In2Ga2Se3Te (P3m1), Cd substituting for Ga (next to 1 In and 3 Se), 1 in 8; vdW-DF-cx (remark: doubtful); net spin moment of the cell 0.000 μB; largest spin moment on one atom 0.000 μB
Mg6ZnO7 (No. 166), substitutional N impurity at the O site (site 3 of 4), x_N = 14.3%; GGA-PBE (remark: doubtful: the moment doesn't fit the electron count, so bands are partly filled on this k-mesh); net spin moment of the cell 0.802 μB; largest spin moment on one atom 0.544 μB
fluorite-type strontium dichloride (No. 225), substitutional Se impurity at the Cl site, x_Se = 6.25%; GGA-PBE; net spin moment of the cell 0.998 μB; largest spin moment on one atom 0.441 μB
ScGe2NbO8 (No. 82), neutral Nb-on-Ge antisite (site 2 of 2), 24 atoms per supercell; GGA-PBE; net spin moment of the cell 1 μB; largest spin moment on one atom 0.371 μB
Sn3S4Se2 (No. 164), substitutional As impurity at the Se site, 1 out of 8; PBE+D3(BJ) (remark: doubtful); net spin moment of the cell 0.238 μB; largest spin moment on one atom 0.053 μB
InAl2P3 (No. 156), substitutional Ge impurity at the Al site (site 2 of 2), 1 out of 8; DFT-LDA (remark: doubtful: the moment doesn't fit the electron count, so bands are partly filled on this k-mesh); net spin moment of the cell 0.761 μB; largest spin moment on one atom 0.157 μB
spinel sodium wolframate, neutral Na-on-W antisite, 56 atoms per supercell; DFT-LDA; net spin moment of the cell 5.002 μB; largest spin moment on one atom 0.904 μB
Mg2SSe (No. 119), substitutional N impurity at the S site, 1 out of 8; revPBE (remark: doubtful); net spin moment of the cell 0.318 μB; largest spin moment on one atom 0.139 μB
In3GaAlSb5 (R3m), neutral Ga-on-Sb antisite (site 4 of 5), 40-atom cell; GGA-PBEsol (remark: doubtful); net spin moment of the cell 0.488 μB; largest spin moment on one atom 0.037 μB
LiAl5O8 (No. 53), neutral Al vacancy defect (site 3 of 3), 28 atoms per supercell; GGA-PBEsol; net spin moment of the cell 3 μB; largest spin moment on one atom 0.414 μB
Mg3CdZn2O6 (P3m1), Ni substituting for Zn (site 1 of 2), 1 in 6; PBEsol+U (remark: doubtful: the moment doesn't fit the electron count, so bands are partly filled on this k-mesh); net spin moment of the cell 2.125 μB; largest spin moment on one atom 1.711 μB
Sc4YN5 (No. 12), substitutional C impurity at the N site (next to 4 Sc and 2 Y), x_C = 6.67%; r2SCAN+D3(BJ)-ATM (remark: doubtful: the cell isn't fully relaxed); net spin moment of the cell 0.637 μB; largest spin moment on one atom 0.273 μB